Calculated properties

When a lutetium-on-scandium substitution in tetragonal LaScP (I4/mmm, tetragonal) (1 in 10) is calculated with r2SCAN+SOC (remark: doubtful: it includes the strain energy of another functional's geometry), the substitution energy E_sub is 0.28 eV. When the (11-20) surface of KIrSe2 (R-3m) (11.6 Å film) is calculated with N12-SX (remark: doubtful: it includes the strain energy of another functional's geometry), the surface energy per unit area is 0.85 J m⁻².